Calculated properties

Q: What does r2SCAN+rVV10 give for an unsupported (110) nanosheet comprising 8 cationic layers of m-Hf0.5Zr0.5O2 (P21/c) (Hf and Zr in alternate planes, with 2 H2O taken up on each face per 38 Å² cell) (remark: not checked against measurements)?
A: The surface stress f along the 5.27 Å cell axis (f > 0 for tension) is -0.44 N/m, the tension-positive surface stress at right angles to the cell's 5.27 Å side is 0.77 N/m and the absolute shear surface stress along the 5.27 Å lattice vector is 0.01 N/m.